Formula & Case & Theory & Remark & Result \\
\hline
NiCp2 adsorbed on Ni/Si-terminated NiSi(111) precovered with 3.9 I per nm² & supercell area of 1.54 nm² & RPBE//rev-vdW-DF2 & the same calculation in rev-vdW-DF2 missed its lab check on clean surfaces & surface binding energy of the adsorbate, Eb (negative if bound) 0.32 eV; ΔΔE_ads vs. clean surface (positive = weaker binding) 0.99 eV \\
ZnEt2 adsorbed on Ge(111), with one H on each top Ge atom & undissociated, 0.80 molecules/nm² & rev-vdW-DF2//r2SCAN+rVV10 & not checked against measurements & adsorption energy, negative when adsorption is favourable -0.36 eV \\
AlH3(N(CH3)3) adsorbed on Al-terminated θ-CuAl2(001) precovered with 3.3 (Cp) per nm² & supercell area of 1.83 nm² & rev-vdW-DF2 & this method missed its lab check on clean surfaces; the surface itself rearranges; an adsorbed state may be short-lived; the search may have missed a lower arrangement of the layer & surface binding energy of the adsorbate, Eb (negative if bound) -0.92 eV \\
Si2Cl6 adsorbed on the Co/Si-terminated (100) surface of CoSi at an acetylacetonate precoverage of 2.6 nm⁻² & 1.56 nm² cell, acac: acetylacetonate & optB88-vdW//rev-vdW-DF2 & the same calculation in rev-vdW-DF2 missed its lab check on clean surfaces & surface binding energy of the adsorbate, Eb (negative if bound) -0.76 eV \\
SiCl4 adsorbed on Si-terminated CoSi2(111) precovered with 2.7 Me-amd per nm² & 1.49 nm² cell, Me-amd: N,N'-dimethylacetamidinate & optB88-vdW//rev-vdW-DF2 & the same calculation in rev-vdW-DF2 missed its lab check on clean surfaces; the layer has a lower arrangement that the search missed & surface binding energy of the adsorbate, Eb (negative if bound) -1.09 eV \\
atomic F adsorbed on Ru(0001) precovered with 13.8 O per nm² & 1.02 nm² cell & r2SCAN+rVV10//rev-vdW-DF2 & the same calculation in rev-vdW-DF2 missed its lab check on clean surfaces & surface binding energy of the adsorbate, Eb (negative if bound) -2.68 eV; ΔΔE_ads vs. clean surface (positive = weaker binding) 1.54 eV \\
W(NtBu)2(NMe2)2 adsorbed on bare wurtzite ZnO(10-10) & undissociated, 0.54 molecules/nm² & HSE06-D3//r2SCAN+rVV10 & not checked against measurements & adsorption energy, negative when adsorption is favourable -3.48 eV \\
AsH3 adsorbed on fluorinated anatase TiO2(101), with 5.2 terminal F and 5.2 bridging F per nm² & coverage 0.86 per nm², intact & rev-vdW-DF2//r2SCAN+rVV10 & not checked against measurements & adsorption energy, negative when adsorption is favourable -0.17 eV \\
TaCl5 adsorbed on GaN(0001) with OH on 3/4 of the top Ga atoms and H2O on the remaining 1/4 & undissociated, 0.95 molecules/nm² & ωB97M-V//r2SCAN+rVV10 & not checked against measurements; the slab has an unscreened polarization field; the surface is metastable, as it has a lower form; a bond of the surface opens & adsorption energy, negative when adsorption is favourable -1.83 eV \\
atomic N adsorbed on bare tetragonal SrTiO3(001), SrO-ended & coverage of 0.83 nm⁻² & ωB97M-V//r2SCAN+rVV10 & not checked against measurements; the real surface's reconstruction is left out; a bond of the surface opens & adsorption energy, negative when adsorption is favourable -2.12 eV; adsorption energy using one-half the total energy of free N2 as the zero 2.89 eV \\
Al(CH3CH(CH2)CH3)3 adsorbed on Al/Sc-terminated Al3Sc(111) precovered with 2.5 CH3CH(CH2)CH3 per nm² & 2.03 nm² cell & RPBE//rev-vdW-DF2 & the same calculation in rev-vdW-DF2 missed its lab check on clean surfaces & surface binding energy of the adsorbate, Eb (negative if bound) 2.14 eV; ΔΔE_ads vs. clean surface (positive = weaker binding) 1.77 eV \\
MoI4 adsorbed on Si-terminated tetragonal MoSi2(112) precovered with 5.6 I per nm² & 1.24 nm² cell & r2SCAN+rVV10//rev-vdW-DF2 & the same calculation in rev-vdW-DF2 missed its lab check on clean surfaces; the surface itself rearranges; an adsorbed state may be short-lived; the search may have missed a lower arrangement of the layer & surface binding energy of the adsorbate, Eb (negative if bound) -0.59 eV \\
(1,3-cyclohexadiene)(methylcyclopentadienyl)iridium adsorbed on bare Cu(111) & undissociated, 0.67 molecules/nm² & r2SCAN+rVV10 & this method missed its lab check; partly dissociated, with a bond stretched by over 18% & adsorption energy, negative when adsorption is favourable -1.25 eV \\
cyclo[CH2CH2CH2CH2CH2] adsorbed on Sc/Si-terminated ScSi(010) (axes c < a < b) & - & r2SCAN+rVV10//rev-vdW-DF2 & the same calculation in rev-vdW-DF2 missed its lab check & surface binding energy of the adsorbate, Eb (negative if bound) -0.61 eV; ΔEf [CH4(g)/H2(g) reference] 3.32 eV \\
SiH2(NEt2)2 adsorbed on bare Ta(110) & undissociated, 0.81 molecules/nm² & rev-vdW-DF2 & the same calculation in r2SCAN+rVV10 missed its lab check; at best metastable, as a reacted form is lower in r2SCAN+rVV10 & adsorption energy, negative when adsorption is favourable -2.92 eV \\
HCOOH adsorbate on a hydroxylated In2O3(111) surface (bixbyite structure) with a bridging OH coverage of 3.4 per nm² & undissociated, 0.56 molecules/nm² & HSE06-D3//r2SCAN+rVV10 & not checked against measurements; at best metastable, as a reacted form is lower in r2SCAN+rVV10 & adsorption energy, negative when adsorption is favourable -1.20 eV \\
hexafluorobutadiene adsorbed on fluorinated rutile SnO2(110), with 4.7 terminal F and 4.7 bridging F per nm² & undissociated, 0.78 molecules/nm² & r2SCAN+rVV10 & not checked against measurements; the gap nearly closes, so it's sensitive to the cell and method; depends on the slab's thickness & adsorption energy, negative when adsorption is favourable -0.77 eV \\
SiF2 adsorbed on the clean m-ZrO2(-111) surface & undissociated, 0.75 molecules/nm² & HSE06-D3//r2SCAN+rVV10 & not checked against measurements; electrons probably enter the slab's conduction band, so it's sensitive to the cell and method; a bond of the surface opens & adsorption energy, negative when adsorption is favourable -1.64 eV \\
F2 on a-HfO2 with 6.7 F per nm² & undissociated, 0.84 molecules/nm² & RPBE-D3//r2SCAN+rVV10 & not checked against measurements; partly dissociated, with a bond stretched by over 18%; one small patch, and a learned potential made the glass; the surface is metastable, as it has a lower form; at best metastable, as a reacted form is lower in r2SCAN+rVV10 & adsorption energy, negative when adsorption is favourable -0.30 eV \\
Mo(CH2CHCHCH2)3 adsorbed on CO-precovered Mo(110) with 9.1 CO per nm² & supercell area of 1.75 nm² & optB88-vdW//rev-vdW-DF2 & the same calculation in rev-vdW-DF2 missed its lab check on clean surfaces; the program warned about an electronic state; includes a transfer of charge that depends on the cell, and is probably overstated & surface binding energy of the adsorbate, Eb (negative if bound) -1.34 eV \\
Si2H6 on Ru/Si-terminated RuSi(110) (CsCl type) with 12.3 F/nm² precoverage & supercell area of 0.97 nm² & RPBE//rev-vdW-DF2 & the same calculation in rev-vdW-DF2 missed its lab check on clean surfaces; the surface itself rearranges; the layer rearranges into a lower form than its reference; an adsorbed state may be short-lived; it may split as it lands; the layer has a lower arrangement that the search missed; may include a further rebuilding of the surface & surface binding energy of the adsorbate, Eb (negative if bound) 0.20 eV \\
CO adsorbed on Si-terminated tetragonal WSi2(112) precovered with 14.5 Si per nm² & 1.24 nm² cell & rev-vdW-DF2 & this method missed its lab check on clean surfaces; the surface itself rearranges; the search may have missed a lower arrangement of the layer & surface binding energy of the adsorbate, Eb (negative if bound) -1.14 eV; ΔΔE_ads vs. clean surface (positive = weaker binding) -0.29 eV \\
Al(CH3CH(CH2)CH3)2(iPr-amd) adsorbed on Al-terminated Ni2Al3(10-11) & iPr-amd: N,N'-diisopropylacetamidinate & optB88-vdW//rev-vdW-DF2 & the same calculation in rev-vdW-DF2 missed its lab check; some starts fell apart, so it may be short-lived & surface binding energy of the adsorbate, Eb (negative if bound) -1.84 eV; E_form using solid Al and CH4, NH3 and H2 gases as references 8.28 eV \\
CH3CH2I on (111)-oriented rhodium with a preadsorbed MeCp density of 1.9 × 10¹⁴ cm⁻² & supercell area of 1.57 nm² & RPBE//rev-vdW-DF2 & the same calculation in rev-vdW-DF2 missed its lab check on clean surfaces & surface binding energy of the adsorbate, Eb (negative if bound) 0.14 eV \\